Calculated properties

r2SCAN predicts that Mg3PdSn (space group Pmma) has a B_0 of 58 GPa.

r2SCAN+rVV10 predicts that La3Bi2Te (space group Immm) has a B_0 of 56 GPa.

r2SCAN+U gives CrSrF₆ (space group R3̄) a B_0 of 13 GPa.

r2SCAN predicts that Fe₂La₃Si₄ (space group C2/m) has a B_0 of 77 GPa.

r2SCAN+U gives MnVP₂O₈ (space group P2₁/m) a B_0 of 53 GPa.

r2SCAN+U gives Fe₂BaO₄ (space group Cmc2₁) a B_0 of 74 GPa.

r2SCAN gives SnSr₂BaO₅ (space group Immm) a B_0 of 109 GPa.

r2SCAN gives Os₄Zr₁₁ (space group Fm3̄m) a B_0 of 143 GPa.

r2SCAN predicts that Ga₂GeV₁₂S₂₄ (space group Imm2) has a B_0 of 72 GPa.

r2SCAN gives Ga₃PtY₂ (space group Cm) a B_0 of 98 GPa.

r2SCAN predicts that skutterudite IrP3 (space group Im-3) has a B_0 of 183 GPa.

r2SCAN predicts that AlErGe (space group Cmcm) has a B_0 of 92 GPa.

r2SCAN predicts that Ru₂MnMgC (space group P4/mmm) has a B_0 of 185 GPa.

r2SCAN predicts that Li8SnO6 (space group R-3) has a B_0 of 103 GPa.

r2SCAN gives Y₄N₃F (space group Cmmm) a B_0 of 144 GPa.

r2SCAN predicts that CuPd₃Fe₂ (space group P4/mmm) has a B_0 of 175 GPa.